Computed values

Task: estimate the hybrid DFT (HSE06) result for carbon replacing oxygen next to germanium replacing silicon in quartz (SiO2) (P3221, trigonal) (energetically preferred configuration in each charge state) (remark: the supercell may bias an open shell's anisotropy; not checked against measurements).
Answer: (0/-1) charge transition level above the VBM at -1.5% hydrostatic volume change 4.713 eV, (0/-1) charge transition level above the VBM at +1.5% hydrostatic volume change 4.726 eV, (0/-1) charge transition level above the VBM at -2% biaxial strain in the (001) plane 4.716 eV, (0/-1) charge transition level above the VBM at +2% biaxial strain in the (001) plane 4.708 eV, Fermi level above E_V at which the stable charge state changes between 0 and -1, for the lowest-energy defect orientation at -1% strain under uniaxial stress along [100] 4.728 eV and Fermi level above E_V at which the stable charge state changes between 0 and -1, for the lowest-energy defect orientation at +1% strain under uniaxial stress along [100] 4.725 eV

Q: What does PW6B95-D3(BJ)//ωB97X-D3(BJ) give for the homogeneous gas reaction in which ReF6 and BCl3 swap ligands to yield ReClF5 and BCl2F (remark: not checked against measurements; strong spin-orbit coupling is left out)?
A: The H(TS) − H(separated reactants) at 298 K, doublet path, step 2 of 2 is 47.7 kJ/mol.